* TiNi (titanium nickelide) in P4/nmm, (001) plane strained biaxially by +3%: PET-OMAD-S (machine-learned potential) strain energy 14.72 meV atom⁻¹, mean in-plane stress (negative in compression) 5.794 GPa
* Ba2SrTi3O9 in P4mm, (100) plane strained biaxially by -1.5%: rigid-ion Morse (force field) (remark: doubtful) strain energy 4.035 meV atom⁻¹, mean in-plane stress (negative in compression) -3.518 GPa
* PbFCl-type SrFCl, (001) plane strained biaxially by +2.4%: PET-MAD-S 1.6 (machine-learned potential) strain energy 4.941 meV atom⁻¹, mean in-plane stress (negative in compression) 1.607 GPa
* CdZnSn2O6 in R3, -0.75% biaxial strain in the (10-10) plane: MACE-MPA-0+D3(BJ) (machine-learned potential) strain energy 0.910 meV atom⁻¹, mean in-plane stress (negative in compression) -1.588 GPa
* Pt2NiCuAl5 in P3m1, uniaxial strain ε = -1.5% along [0001]: PBEsol (remark: doubtful) strain energy 0.581 meV atom⁻¹
* rhombohedral tungsten(IV) sulfide, uniaxially strained by +1.6% along [11-20], zero transverse strain: GFN1-xTB (tight binding) strain energy 2.699 meV atom⁻¹, longitudinal stress in uniaxial tension (+) or compression (−) 3.107 GPa
* HfTi3AlN3 in P-3m1, uniaxial strain ε = +1.2% along [0001]: PET-OMat-S (machine-learned potential) strain energy 1.318 meV atom⁻¹, longitudinal stress in uniaxial tension (+) or compression (−) 2.999 GPa
* Cd3ZnSe2Te2 in Cm, uniaxial strain ε = -2% along [001]: Stillinger-Weber (force field) strain energy 2.475 meV atom⁻¹, longitudinal stress in uniaxial tension (+) or compression (−) -1.351 GPa
* Sr2AlTaO6 in C2/m, +3% uniaxial strain along [010], other dimensions held: PBEsol strain energy 10.01 meV atom⁻¹, longitudinal stress in uniaxial tension (+) or compression (−) 9.156 GPa
* Sr2TiSnO6 in P4mm, +2.25% (001) biaxial strain, out-of-plane dimension fixed: rigid-ion Morse (force field) (remark: doubtful) strain energy 14.20 meV atom⁻¹, mean in-plane stress (negative in compression) 7.447 GPa
* InGaAl4N6 in P3m1, +2.4% (11-20) biaxial strain, out-of-plane dimension fixed: MACE-MPA-0+D3(BJ) (machine-learned potential) strain energy 16.19 meV atom⁻¹, mean in-plane stress (negative in compression) 9.247 GPa
* PtPd2NiGe4 in Pm, -4.5% biaxial strain in the (001) plane, other dimensions held: PET-OMAD-S (machine-learned potential) strain energy 71.83 meV atom⁻¹, mean in-plane stress (negative in compression) -18.92 GPa
* WMoO6 in Pmm2, (001) plane strained biaxially by +2.4%: PET-OMat-S (machine-learned potential) strain energy 22.23 meV atom⁻¹, mean in-plane stress (negative in compression) 10.32 GPa
* As4S4TeSe in Imm2, uniaxial strain ε = +1.5% along [100]: LDA (remark: doubtful: it relaxed to a cell whose proportions differ from the given one's by over 8%) strain energy 1.561 meV atom⁻¹, longitudinal stress in uniaxial tension (+) or compression (−) 1.387 GPa
* A15-type V3Ge, uniaxial strain ε = +0.75% along [001]: PET-OMat-S (machine-learned potential) strain energy 0.201 meV atom⁻¹, longitudinal stress in uniaxial tension (+) or compression (−) 0.713 GPa
* PtCu2 in C2/m, +2% biaxial strain in the (001) plane: PET-MAD-S 1.6 (machine-learned potential) strain energy 8.837 meV atom⁻¹, mean in-plane stress (negative in compression) 5.448 GPa